compound & symmetry & system & theory & remark & surface energy σ [J/m²] \\
\hline
Mg$_3$HfPd$_4$ & P4/mmm & (110) surface, 4.6 Å film & PET-OMat-S (machine-learned potential) & - & 1.11 \\
RhCu$_5$ & R32 & (10$\bar{1}$0) surface, 7.6 Å film & HSE06 & doubtful: it includes the strain energy of another functional's geometry & 1.65 \\
AgTeF6 & Fm-3m & (001) surface, 8.6 Å film & PET-MAD-S 1.6 (machine-learned potential) & - & 0.14 \\
Sb3Te2Se2 & C2/m & (110) surface, 12.2 Å film & optB86b-vdW & doubtful: it includes the strain energy of another functional's geometry & 0.39 \\
BaPtNiAl5 & Imm2 & (100) surface, 6.2 Å film & r2SCAN & - & 1.26 \\
Mg$_5$HfAg$_4$ & P4/mmm & (110) surface, 4.5 Å film & PBEsol & - & 1.06 \\
BaSr$_2$Zn & P4mm & (110) surface, 8.5 Å film & HSE06 & doubtful: it includes the strain energy of another functional's geometry & 0.40 \\
Hf$_4$C$_2$AsTe & P$\bar{6}$m2 & (11$\bar{2}$0) surface, 8.6 Å film & HSE12s & doubtful: it includes the strain energy of another functional's geometry & 1.98 \\
La$_4$HfAs$_5$ & I4 & (100) surface, 4.7 Å film & r2SCAN & - & 1.06 \\
CaMgIn & P4/nmm & (100) surface, 13.3 Å film & BEEF-vdW & - & 0.73 \\
Sc$_4$GeO$_8$ & C2/m & (100) surface, 10.1 Å film & PBEsol & - & 1.15 \\
MgNiO$_3$ & Pnma & (001) surface, 4.9 Å film & LDA & doubtful: it includes the strain energy of another functional's geometry & 1.55 \\
HfPd$_5$In$_4$ & P4/mmm & (110) surface, 7.0 Å film & HSE06 & doubtful: it includes the strain energy of another functional's geometry & 1.01 \\
Cu3Ti-type Cu$_3$Sn & - & (001) surface, 4.8 Å film & vdW-DF2 & doubtful: it includes the strain energy of another functional's geometry & 0.24 \\
MoCr$_4$ & I4/m & (100) surface, 12.9 Å film & r2SCAN & - & 3.45 \\
CaAuZn$_3$ & Cmcm & (110) surface, 20.5 Å film & PBEsol & - & 0.87 \\